Computed values

- diffusion of the O interstitial or interstitialcy along the Σ11 (113)[1-10] symmetric tilt grain boundary in rock-salt TiN: RPBE (remark: not checked against measurements) [11̄0] migration barrier 1.37 eV, [332̄] migration barrier 2.89 eV, lowest-direction migration energy relative to bulk 0.49 eV, migration barrier in the easiest direction minus the bulk's, plus the segregation energy -5.36 eV
- cubic gallium antimonide, diffusion of the B(Ga)-V(Ga) complex, path: the lowest for long-range travel, charge -3: r2SCAN (remark: not checked against measurements) activation barrier for hopping 2.59 eV, volume of migration, defined as +∂Em/∂p 0.9 Å3, rate of change of the diffusion barrier with equibiaxial tensile strain in the (001) plane, lowest value over orientations -57 meV/%, biaxial strain sensitivity of the activation energy for migration, (001) plane, tension positive, signed maximum over orientations 46 meV/%, lower limit over orientations of the slope of hopping barrier versus tensile strain, uniaxial loading along [110] -35 meV/%, upper limit over orientations of the slope of hopping barrier versus tensile strain, uniaxial loading along [110] 74 meV/%
- Re (P63/mmc), Be migration by the vacancy mechanism, on Re's site, paired with a vacancy of Re: optB86b-vdW on r2SCAN geometries (remark: not checked against measurements) 3D migration barrier 1.48 eV, energy of the highest solute–vacancy exchange transition state above the lowest-energy solute–vacancy pair 1.11 eV, solute–vacancy binding enthalpy at 0 K (positive when the pair is bound) 0.14 eV
- cubic zirconium carbide (Fm3̄m, no. 225), Zn diffusing by the vacancy mechanism, substituting for Zr, as a complex with a vacant Zr site: RPBE on r2SCAN geometries (remark: not checked against measurements; a lower path may be missing; activation energies built on it missed their lab check) 3D migration barrier 4.15 eV, energy of the highest solute–vacancy exchange transition state above the lowest-energy solute–vacancy pair 3.14 eV
- tetragonal Nb₄N₃ (I4/mmm, no. 139), Ti diffusing by the vacancy mechanism, substituting for Nb, as a complex with a vacant Nb site: HSE06 on r2SCAN geometries (remark: not checked against measurements; a hybrid on so coarse a k-mesh is unreliable in a metal; activation energies built on it missed their lab check) migration barrier within the (001) plane 3.43 eV, energy of the highest solute–vacancy exchange transition state above the lowest-energy solute–vacancy pair 3.43 eV
- diffusion of the interstitial N along the coincidence interface of Al3Sc(111) with N-terminated wurtzite AlN(000-1), domain-matched at 4:13 surface unit cells, 13.9° twist, AlN carrying strains of 3.2% and 3.2%: PBEsol (remark: the same calculation in r2SCAN missed its lab check; an idealized interface) [101̄] migration barrier 1.26 eV, [1̄21̄] migration barrier 1.26 eV, lowest-direction migration energy relative to bulk 0.16 eV, migration barrier in the easiest direction minus the bulk's, plus the segregation energy -1.19 eV
- Pd2Si (P-62m), Cr migration by the vacancy mechanism, on Pd's site, paired with a vacancy of Pd: optB86b-vdW on r2SCAN geometries (remark: not checked against measurements; activation energies built on it missed their lab check) migration barrier within the (001) plane 1.20 eV, Em (3D), upper bound 1.35 eV, energy of the highest solute–vacancy exchange transition state above the lowest-energy solute–vacancy pair 1.15 eV
- hexagonal osmium (P6₃/mmc, no. 194), Ta diffusing by the vacancy mechanism, substituting for Os, as a complex with a vacant Os site: r2SCAN (remark: not checked against measurements) migration barrier within the (001) plane 3.22 eV, Em (3D), upper bound 3.35 eV, energy of the highest solute–vacancy exchange transition state above the lowest-energy solute–vacancy pair 2.24 eV, solute–vacancy binding enthalpy at 0 K (positive when the pair is bound) 0.18 eV